DFT results

Task: estimate the GFN1-xTB (tight binding) result for GeSi7 in #38 (uniaxial strain ∥ [001]: -0.5%).
Answer: strain energy per atom 0.154 meV per atom and uniaxial stress σ (positive in tension) -0.436 GPa

Task: estimate the PET-OMat-S (machine-learned potential) result for MgLuIn3Zn3 in #115.
Answer: single-crystal elastic constant C44 13.82 GPa

Task: estimate the PBE result for HfTi3O8 in #3 (under biaxial strain of +1% in the (001) plane) (remark: doubtful).
Answer: electron band mass 3.60 m_e

Q: What does PBEsol+D3(BJ) give for In2TeSe in #160?
A: The E_f is -0.3 eV per atom.

Task: estimate the PET-MAD-S 1.6 (machine-learned potential) result for Hf2Ni2Al in #127 (under biaxial strain of +1.6% in the (001) plane).
Answer: atomic volume 16 Å³/atom

Task: estimate the PBE+SOC result for CsCdI2Br in #69 (remark: doubtful).
Answer: mh* (harmonic average over directions) 1.143 m_e

Q: What does PBE give for KNaNiF4 in #42 (under biaxial strain of -0.5% in the (001) plane)?
A: The highest spin magnetic moment among all atomic sites is 1.581 Bohr magnetons, the strain energy per atom is 0.420 meV per atom and the mean biaxial stress (tension positive) is -0.556 GPa.

Task: estimate the rSCAN result for SrAu2O4 in #88 (remark: doubtful).
Answer: mh* (harmonic average over directions) 3.290 m_e

Task: estimate the PET-OMAD-S (machine-learned potential) result for Ga2NP in Cm (+1% uniaxial strain along [001]).
Answer: atomic volume 15 Å³/atom

Task: estimate the PBE+D2 result for CoFe in #166 (pressure: 7.5 GPa).
Answer: density of electronic states g(E) within roughly 0.2 eV on either side of the Fermi level 1.082 states/eV per atom, average band velocity magnitude at EF 2.957 10⁵ m/s, spin polarization near the Fermi level -56.48 % and highest spin magnetic moment among all atomic sites 2.435 Bohr magnetons
Experiment gives CoFe (Pm-3m) at ambient pressure an ordered moment of 2.8 μB (for Fe, ordered alloy, approximate, neutron diffraction and magnetization).

Q: What does MACE-MPA-0+D3(BJ) (machine-learned potential) give for Mg2CdZn3O6 in #8 (uniaxial strain ∥ [001]: -1.5%)?
A: The strain energy per atom is 0.791 meV per atom and the uniaxial stress σ (positive in tension) is -1.307 GPa.

Q: What does PBEsol give for InAlN2 in #156 (under biaxial strain of +0.8% in the (0001) plane)?
A: The unit-cell edge length a is 3.334 angstrom, the lattice parameter c is 5.423 angstrom, the density is 5.402 g/cc, the mean nearest-neighbour distance is 1.959 angstrom, the min. In–1NN distance is 2.100 angstrom and the largest In–ligand distance in the first coordination shell is 2.180 angstrom.